Computed values

formula, system, theory, remark, Ti 2p core-level shift (CLS) referenced to the same atom in the defect-free cell [eV]
amorphous HfO2 between TiN(001) electrodes with 5.2 more O per nm², Ti atom (bonded to 1 O at 2.00 Å and 5 N at 2.07 to 2.21 Å; 2.5 Å from the defect's centre; in the electrode's outer plane) at interstitial H (2.4 Å into the amorphous HfO2 from the electrode's outer plane) in a stack, LAK ΔSCF on r²SCAN geometries, "atoms' shifts narrowly missed their lab check; one small model of the interface; the stack has a lower, rebuilt form", 0.02